DFT (r2SCAN) predicts that ClIN₂Th₂ in No. 99 has an average volume per atom of 23.3 Å³ per atom.